1. tetragonal Ba$_{2}$Hf$_{2}$Ge$_{3}$O$_{12}$ in I4$_{1}$/acd: DFT-r2SCAN energy of formation -2.71 eV/atom
2. triclinic CeHf$_{7}$O$_{16}$ in P1: DFT-r2SCAN volume 11.5 Å³/atom
3. cubic LaMn$_{7}$O$_{12}$ in Im$\bar{3}$: DFT-r2SCAN shear modulus 81 GPa, Young's modulus 214 GPa
4. rhombohedral TiSnF$_{6}$ in R$\bar{3}$: DD-r²SCANH with spin-orbit coupling calculated band gap 5.35 eV
5. orthorhombic CoNi in Pmma: DFT-PBEsol phonon-limited resistivity at 300 K along the best direction 2.05 μΩ cm, mean spin polarisation of a current that phonons alone scatter 88 %, size of the mean spin polarisation of a current that phonons alone scatter 88 %, largest spin polarisation along any direction of a current that phonons alone scatter 90 %
6. monoclinic Y$_{2}$Bi$_{2}$O$_{7}$ in P2$_{1}$: derived from AMSET without the carriers' screening of phonons (r²SCAN's bands fitted to HSE06's, with spin-orbit coupling), and from the phonons' Boltzmann equation (r²SCAN) peak figure of merit with holes at 900 K for the lattice scaled from 300 K 0.020
7. herzenbergite (SnS), temperature: 300: derived from AMSET without the carriers' screening of phonons (r²SCAN's bands fitted to HSE06's, with spin-orbit coupling), and from the phonons' Boltzmann equation (r²SCAN+rVV10) peak figure of merit with holes at 300 K for the calculated lattice 0.09
8. PbYBiZrO6 in P2/c: r²SCAN+rVV10 energy of formation -2.67 eV/atom